Ga24B8N31F (P1) was studied in HSE, where its magnetization M equals 0.00 μB per atom.